Simulation summary

r2SCAN+rVV10 gives a H interstitial defect in triclinic ordered GeSe₀.₇₅S₀.₂₅ in P1̄, no. 2 (alloy with an ordered atomic arrangement) a hydrogen Bader net charge at a total defect charge of +1 of -0.26 e and a hydrogen Bader net charge at a total defect charge of -1 of -0.41 e.
optB88-vdW//rev-vdW-DF2 gives the reaction SiH4* → SiH3* + H* on Ru(10-15) precovered with 1.8 acac per nm² (1.69 nm² cell, acac: acetylacetonate) (remark: not checked against measurements; an adsorbed state may be short-lived; it may split as it lands) a reaction energy for separately adsorbed reactants and products of -0.28 eV.
r2SCAN+rVV10 predicts that the SWSe/SeWS bilayer of Janus WSSe in the AbA BcB configuration (compressed along the stacking direction at 2 GPa, stacking written bottom first, anions in caps) (remark: not checked against measurements) has a spacing of the atomic planes bounding the van der Waals gap of 3.109 Å, an electrostatic potential of the top vacuum region relative to the bottom one of -57.6 mV, an interlayer shear mode (SM) frequency for rigid layers of 19.0 1/cm, a wavenumber of the rigid-layer breathing mode of 35.2 1/cm, a K-point splitting of the top two valence bands of 74 meV and an average electrostatic potential at the top-layer atoms relative to the bottom-layer atoms of -55.3 mV.
rev-vdW-DF2 on r2SCAN+rVV10 geometries gives lone Cr adatom on a suspended 1H-MoS₂ sheet, one layer thick, strained 2% in biaxial tension, with two nearest S vacancies on opposite surfaces (remark: the same calculation in r2SCAN+rVV10 missed its lab check; the top is a crossing of two electronic states) an ETS (through-sheet penetration, free atom = 0) of -1.34 eV and a ΔETS for passing through the sheet (ref. adatom on pristine sheet) of 0.11 eV.
r2SCAN+rVV10 gives the reaction N2H4 → NHNH2* + H* (dissociative adsorption) on bare Cu(111) (0.88 nm² cell) (remark: not checked against measurements) a binding energy before reaction (negative if bound) of -0.98 eV and a reaction energy ΔE, separated reactants → product of -1.05 eV.
HSE06 on r2SCAN geometries gives one excess Mn atom in methyl-terminated silicate glass (SiCOH) having 2 methyl groups per 3 Si atoms (averaged over the lowest-energy site in each cell) (remark: not checked against measurements; the glass is a bond-switching model) a (+2/+1) CTL above the VBM of 3.68 eV and a (+1/0) CTL above the VBM of 3.72 eV.
HISS gives the O-H pair (O_N–Hᵢ) in beta-Si₃N₄ (N sublattice position coordinated by 3 Si atoms, mean separation 1.74 Å, total spin magnetization 0 μB (charge state -2), 1 μB (charge state -3), metastable state of the -2 defect) (remark: it has rearranged away from the named sites; one charge is never the lowest (negative U); the pair isn't bound at some charges; this method missed its lab check) a (-2/-3) CTL above the VBM of 6.21 eV and a (-2/-3) CTL below the CBM of 0.42 eV.
HSE06 + transition-state theory with a kT/h prefactor predicts that V_O near an interface of the Al-doped HfO₂/SiO₂/Si(001) stack (0.8 Å into the amorphous SiO2 from interface 2, the first interface of SiO2 with HfO2, total charge 0, reaction: Si-Si + H2O → Si-OH + H-Si) (remark: one path at one site in one model; an end point may not be fully relaxed; may include a change elsewhere in the stack; not checked against measurements) has a lg(kf/s⁻¹), ZPE-corrected, at 125 °C of -5.5, a lg(kf/s⁻¹), ZPE-corrected, at 400 °C of 2.3, a base-10 logarithm of the reverse rate constant (s⁻¹) including zero-point energy at 125 °C of -22.3 and a base-10 logarithm of the reverse rate constant (s⁻¹) including zero-point energy at 400 °C of -7.7.
binary-encounter-Bethe (BEB) theory on G0W0 levels//ωB97X-D3(BJ) predicts that gaseous Ga(OAc)3 (name: tris(acetato)gallium) (remark: not checked against measurements) has an electron-impact total ionization cross section (TICS) at 100 eV of 25.7 Å², an electron-impact total ionization cross section (TICS) at 200 eV of 21.9 Å², an electron-impact total ionization cross section (TICS) at 500 eV of 13.7 Å² and an electron-impact total ionization cross section (TICS) at 1000 eV of 8.57 Å².
rev-vdW-DF2 gives an ordered monolayer of the carboxylic acid C9H18O2 (R-COOH → RCOO* + ½ H2, R = octyl) on clean Ni(111) single-crystal surface (surface density 4.81 molecules per nm², 1 in each cell) (remark: not checked against measurements; uncertain by about 0.2 μB) a ΔM_spin of the FM slab upon adsorption of 0.2 μB per molecule.
RPBE on rescaled r2SCAN geometries gives an extra O atom in amorphous W50Si20N30 (mean over cells, most stable site half filled in equilibrium with ideal triplet O2 gas) (remark: not checked against measurements; a learned potential made the glass) a log₁₀(p/bar) of the gas at 25 °C of -78.0, a log₁₀(p/bar) of the gas at 100 °C of -60.4 and a log₁₀(p/bar) of the gas at 400 °C of -29.2.
RPBE//rev-vdW-DF2 predicts that the reaction Ti(CH3CH(CH3)O)4* → Ti(CH3CH(CH3)O)3(CH3C(CH3)O)* + H* on Si-terminated C54-TiSi2(111) precovered with 3.3 N(CH3)2 per nm² (supercell area of 1.82 nm²) has an energy of the activated complex relative to the reactant in the gas phase of 2.20 eV.
ωB97M-V//ωB97X-D3(BJ) gives the gas-phase dissociation La(NMe2)3⁺ → La(NMe2)2 + NMe2⁺ (rearranged) (remark: not checked against measurements) a reaction energy for dissociation at 0 K of 2.70 eV.
DFT-HSE06 predicts that In on As's site near the interface of HfO2 on In-terminated InAs(001) (8.2 Å into the InAs from interface 1, the upper cation-terminated (001) face of InAs against HfO2, at a site bonded to 4 In) (remark: one site in one model; a metastable level; includes a wider rearrangement of the stack; its depth differs with its charge; this method missed its lab check) has an energy of the +4/+3 transition level relative to the valence-band edge of InAs of 0.01 eV, a depth of the (+4/+3) level below the InAs conduction band minimum of 0.24 eV, a trap energy ET − EV for the +4/+3 transition, with respect to the a-HfO₂ valence band of 2.57 eV and a thermodynamic transition level (+4/+3), energy below the conduction band minimum of amorphous HfO₂ of 2.99 eV.
r2SCAN+rVV10 predicts that the band of the bend of GeH bonded to Ge and two Si (2 modes per cell) at the reacting site before the step O-H* + SiMe3(NMe2) → O-SiMe3* + HNMe2 on Si₀.₅Ge₀.₅(100), with OH on each dimer's Si and H on its Ge, on alternate sides of the row (1.2 nm² surface cell) (remark: not checked against measurements; one random arrangement of the alloy) has an IR band intensity per simulation cell (electric field along the surface normal) of 0.7 km/mol.
rev-vdW-DF2 gives SiH2Cl2 adsorbed on Si-terminated IrSi(011) (axes b < a < c) precovered with 4.4 PF3 per nm² (supercell area of 1.57 nm²) (remark: this method missed its lab check on clean surfaces) an adsorption energy ΔE_ads (exothermic negative) of -0.31 eV.